hydroxylated hexagonal La<sub>2</sub>O<sub>3</sub>(0001) (10.0 OH/nm²), C atom (in C7H12HfNO; bonded to 3 H and N; one of 2 alike) of the adsorbed product of the step O-Hf(C5H5)(NMe2)2* + H2O → O-Hf(C5H5)(NMe2)(OH)* + HNMe2 (earlier: HfCp(NMe2)3 binds at O-H and loses NMe2 as HNMe2), adsorption density 0.83 nm⁻² / r²SCAN+rVV10 (remark: one of several forms of this termination; the surface is metastable, as it has a lower form; the product may have lower forms) / d<sub>min</sub>(C–H): 1.09 angstrom / d<sub>max</sub>(C–H): 1.10 angstrom / length of the C–N bond: 1.45 angstrom / z − z(top heavy atom of the adsorbate-free surface): 2.0 angstrom
amorphous Si3N4 with 4.3 NH2 and 4.3 NH per nm², etch step (*N)2Si(OH)2 + H2O(g) + H2O(g) → (*N)Si(OH)3 + *NH + H2O(g) (H2O breaking the Si-N back bond, with a second H2O as the proton's relay; once the site has reacted with 1 H2O), at the Si that starts bonded to O at 1.65, O at 1.66, N at 1.74 and N at 1.74 Å, whose 1.74 Å bond breaks, 1.16 nm² cell / RPBE//r²SCAN+rVV10 (remark: r2SCAN+rVV10 missed its lab check on barriers; its edge-sharing tetrahedra may be unusually reactive; one patch of a glass that a learned potential made; one site of one small amorphous model; the surface is metastable, as it has a lower form) / activation energy from the adsorbed state: 1.34 eV / transition-state energy relative to the separated reactants: 1.01 eV / reverse activation energy relative to the adsorbed products: 0.88 eV